First-principles data

Q: What does isotropic Eliashberg theory in r2SCAN give for Sc3S4 (space group I4/mmm)?
A: The superconducting temperature by isotropic Eliashberg theory is 0.0 K.

Task: estimate the isotropic Eliashberg theory in r2SCAN result for Ho2NiSi (space group Amm2) (spin-orbit: if heavy).
Answer: superconducting temperature by isotropic Eliashberg theory 0.1 K

Task: estimate the isotropic Eliashberg theory in r2SCAN result for Zr2TiC3 (space group P-3m1).
Answer: superconducting temperature by isotropic Eliashberg theory 0.0 K

Task: estimate the isotropic Eliashberg theory in r2SCAN result for Nd2Zn2Ga3 (space group Cmcm).
Answer: superconducting temperature by isotropic Eliashberg theory 0.1 K